## elemental silicon-I, F–Au complex (F_i–Au_Si), charge 0, spin 1, about Cs symmetry, nucleus: Si with 4 Si at 2.36 Å, 3.71 Å from the atom with the most spin, mean of 4 alike
PBEsol on HSE06 geometries results
remark: the ground state is unsure
Voronoi spin population of the atom: 0.022 electrons